DFT results

Ba2CuO3 (Immm) by DFT-r2SCAN -> density of electronic states g(E) within roughly 0.2 eV on either side of the Fermi level 0.114 states/eV per atom
ordered W1.5Mo0.5Cr (P4/mmm), (101) surface plane, slab thickness = 11.6 Å by vdW-DF2 -> density of electronic states g(E) within roughly 0.2 eV on either side of the Fermi level 0.940 states/eV per atom